Simulation summary

Ag2Ga2S3Te in C2 (+1.5% biaxial strain in the (010) plane) was studied in r2SCAN, where its lowest optical phonon frequency at Γ (imaginary shown as negative) equals 24.46 cm-1.

Within r2SCAN, AgCo₂Ga₂ in P3̄m1 is found to have a lowest optical phonon frequency at Γ (imaginary shown as negative) of -214.0 cm-1.

BaYCuSe3 in Cmcm (-3% biaxial strain in the (001) plane, other dimensions held) was studied in r2SCAN, where its lowest optical phonon frequency at Γ (imaginary shown as negative) equals 52.51 cm-1, its mean clamped-ion dielectric constant equals 6.971 and its directionally averaged long-wavelength refractive index equals 2.640.

Within r2SCAN, BaScLiSSe2 in Cmcm is found to have a lowest optical phonon frequency at Γ (imaginary shown as negative) of 64.75 cm-1, a mean clamped-ion dielectric constant of 6.239 and a directionally averaged long-wavelength refractive index of 2.498.